Computed values

We ran HSE06 on orthorhombic Nb$_{2}$Pd$_{3}$Se$_{8}$ [Pbam] and found that its theoretical min. direct gap is 1.08 eV.
We ran r²SCAN+D4 on orthorhombic hafnium pentatelluride(010) surface [Cmcm] and found that its surface energy per unit area is 0.11 J m⁻².
We ran HSEsol on cubic CuAl$_{5}$Se$_{8}$ [F-43m] and found that its theoretical E$_{g}$ is 1.70 eV.
We ran HSE06 on tetragonal LaCdAsO [P4/nmm] (carriers: electrons) and found that its smallest principal electron effective mass (HSE06) is 0.44 m_0, its HSE06 conduction-band effective mass in the heavy-mass direction is 0.51 m_0, its assured electron density-of-states effective mass (HSE06) is 0.26 m_0, its n-type Fermi surface complexity factor N$_{v}$*K* from HSE06 is 1, its assured Fermi surface complexity factor for electrons from HSE06 is 0.9 and its smallest HSE06-calculated vertical energy difference between the electron band and the next band near the CB edge is 0.06 eV.